Simulation summary

According to HSE06, cubic Cs2PoI6 (space group Fm-3m) has a calculated smallest direct gap of 2.591 eV.
At the PBEsol level, LaSO (space group Cmce) (+1.2% shear strain between [100] and [001]) shows a mean distance to the nearest neighbour of 2.279 Å, a shortest distance from O to its first shell of neighbours of 2.365 Å and a longest distance from O to its first shell of neighbours of 2.403 Å.
At the HSE06 level, KNaMnCl6 (space group C2) (spins up-up-down) shows a calculated band gap of 2.55 eV.
According to revTPSS, monoclinic potassium gold chloride (K5AuCl4) (space group C2/m) has a hole mass (harmonic mean over directions) of 2.050 m_e.
According to PBEsol, rhombohedral In2Al5As6Sb (space group R3m) (ε_[1-100] = +0.75%, uniaxial) has an energy relative to the unstrained cell of 0.234 meV/atom and a uniaxial stress, positive in tension of 0.524 GPa.
According to r²SCAN+D3(BJ), orthorhombic molybdenum vanadium rhenium sulfide (Mo2VReS8) (space group Imm2) (biaxially strained by -2.4% in the (010) plane) has a hole mass (harmonic mean over directions) of 1.008 m_e, an energy relative to the unstrained cell of 19.29 meV/atom and a mean in-plane stress, positive in tension of -7.523 GPa.
According to PET-OMAD-S (machine-learned potential), Au4Ag2Sn3 (space group C2/m) has an energy of formation of -0.08 eV per atom.
At the PBEsol level, tetragonal MgLi2SiTe4 (space group I-42m) shows a shear modulus (Hill average) of 9.73 GPa, a Young's modulus (Hill average) of 26.26 GPa, an elastic constant C11 of 41.37 GPa, an elastic constant C12 of 28.82 GPa and an elastic constant C13 of 22.83 GPa.
According to r²SCAN, monoclinic MoAsP (space group P2/c) (with the lattice vectors of NbAsP) has a density of states within about 0.4 eV of the Fermi level of 0.416 states/eV per atom.
At the PBEsol level, Sn3GePb10 (space group R3m) shows an energy of formation of 0.26 eV per atom.
According to optB88-vdW, La2Mo2C3 (space group C2/m) (-1.5% biaxial strain in the (100) plane) has a volume of 16.4 Å³ per atom.
At the PBEsol level, tetragonal Ba3Sc2Cr2As2O5 (space group I4/mmm) (-3% (100) biaxial strain, out-of-plane dimension fixed) shows a net moment of 0.00 μB per atom.